[HSE03] O4ScTa (space group P-4m2): calculated band gap = 3.80 eV
[HSE06@PBE] Mg2SSe (space group R-3m), +2.4% biaxial (11-20) strain at constant perpendicular cell length: calculated band gap = 2.72 eV